formula; symmetry; method; result; observed
Y4O; P-3m1; DFT (r2SCAN); "calculated density 4.57 g cm⁻³; ΔE vs. competing phases 56 meV atom⁻¹; atomization energy per atom 5.10 eV per atom; total density of states (TDOS) at EF 0.60 per eV per atom"; -
carborundum; P-3m1, No. 164; DFT (r2SCAN); "calculated density 3.17 g cm⁻³; atomization energy per atom 6.34 eV per atom"; "SiC (6H, P63mc): density = 3.217 g/cm³ (X-ray); SiC (phase not stated): cohesive energy = 283 kcal/mol (heat of vaporization)"
WSrBaO5; Pnma, No. 62; DFT (r2SCAN); "calculated density 7.04 g cm⁻³; ΔE vs. competing phases 6 meV atom⁻¹; atomization energy per atom 6.20 eV per atom"; -
Zr3PbSnC2; P2/m; DFT (r2SCAN); "calculated density 8.16 g cm⁻³; atomization energy per atom 6.19 eV per atom; total density of states (TDOS) at EF 0.283 per eV per atom"; -
LaAg2Cd8In; I41/amd; DFT (r2SCAN); "calculated density 8.65 g cm⁻³; ΔE vs. competing phases 10 meV atom⁻¹; atomization energy per atom 1.93 eV per atom; total density of states (TDOS) at EF 0.20 per eV per atom"; -
AlCuNi2; I4/mmm, No. 139; DFT (r2SCAN); "calculated density 7.67 g cm⁻³; ΔE vs. competing phases 8 meV atom⁻¹; atomization energy per atom 4.58 eV per atom; total density of states (TDOS) at EF 0.29 per eV per atom"; -
VTi2BC2; Cmcm, No. 63; DFT (r2SCAN); "calculated density 5.09 g cm⁻³; ΔE vs. competing phases 36 meV atom⁻¹; atomization energy per atom 6.83 eV per atom; total density of states (TDOS) at EF 0.28 per eV per atom"; -
Cd2AlTaO6; R-3; DFT (r2SCAN); "calculated density 8.00 g cm⁻³; ΔE vs. competing phases 16 meV atom⁻¹; atomization energy per atom 5.51 eV per atom"; -
AcCa2PI4; P3m1, No. 156; DFT (r2SCAN); "calculated density 4.40 g cm⁻³; ΔE vs. competing phases 36 meV atom⁻¹; atomization energy per atom 3.81 eV per atom"; -
Ni2ScThLa2; Pmm2, No. 25; DFT (r2SCAN); "calculated density 6.99 g cm⁻³; ΔE vs. competing phases 158 meV atom⁻¹; atomization energy per atom 4.65 eV per atom; total density of states (TDOS) at EF 0.92 per eV per atom"; -
AlGaCaSi; Cmcm, No. 63; DFT (r2SCAN); "calculated density 3.41 g cm⁻³; ΔE vs. competing phases 57 meV atom⁻¹; atomization energy per atom 3.69 eV per atom; total density of states (TDOS) at EF 0.30 per eV per atom"; -
calcium magnesium silicide; Pnma, No. 62; DFT (PBEsol); "calculated density 2.30 g cm⁻³; ΔE vs. competing phases -70 meV atom⁻¹; total density of states (TDOS) at EF 0.06 per eV per atom"; -
Al2GeSiAs2O12; Cmm2, No. 35; DFT (r2SCAN); "calculated density 5.22 g cm⁻³; ΔE vs. competing phases 35 meV atom⁻¹; atomization energy per atom 5.31 eV per atom"; -
Ce3SiN4; I4/mcm, No. 140; DFT (r2SCAN); "calculated density 7.03 g cm⁻³; ΔE vs. competing phases 104 meV atom⁻¹; atomization energy per atom 5.96 eV per atom; total density of states (TDOS) at EF 0.57 per eV per atom"; -
InZn8Na6RbF24; R3, No. 146; r2SCAN+rVV10; "calculated density 4.52 g cm⁻³; ΔE vs. competing phases 21 meV atom⁻¹; atomization energy per atom 3.85 eV per atom"; -
MgWO4·H2O; P-1; DFT (r2SCAN); "calculated density 4.52 g cm⁻³; ΔE vs. competing phases 19 meV atom⁻¹; atomization energy per atom 5.27 eV per atom"; -